DFT results

We ran r2SCAN on GeLi2Se4Sr (I-42m) and found that its volume is 24 Å³ per atom.